Calculated properties

Within PBEsol, Cu2TlAlS4 (space group I-4, No. 82) is found to have a c44 of 38.56 GPa, a frequency of the highest optical mode at Γ in the computed cell of 412.2 1/cm, a Poisson's ratio (Voigt–Reuss–Hill average) of 0.340, an isotropic aggregate VP of 4.715 km s⁻¹, a transverse elastic wave velocity in the polycrystal of 2.322 km s⁻¹ and a θD^el of 286.8 K.
Ta2W2Mo (space group R-3m, No. 166) was studied in MACE-MPA-0 (machine-learned potential), where its c44 equals 117.8 GPa, its Poisson's ratio (Voigt–Reuss–Hill average) equals 0.346, its isotropic aggregate VP equals 5.173 km s⁻¹, its transverse elastic wave velocity in the polycrystal equals 2.512 km s⁻¹ and its θD^el equals 328.2 K.
Within PBEsol, LaYInGa (space group F-43m) is found to have a c44 of 48.87 GPa, a Poisson's ratio (Voigt–Reuss–Hill average) of 0.292, an isotropic aggregate VP of 3.903 km s⁻¹, a transverse elastic wave velocity in the polycrystal of 2.117 km s⁻¹ and a θD^el of 238.1 K.
MoCoNi2 (space group I4/mmm, No. 139) was studied in PET-OMat-S (machine-learned potential), where its c44 equals 144.9 GPa, its Poisson's ratio (Voigt–Reuss–Hill average) equals 0.298, its isotropic aggregate VP equals 6.177 km s⁻¹, its transverse elastic wave velocity in the polycrystal equals 3.316 km s⁻¹ and its θD^el equals 485.5 K.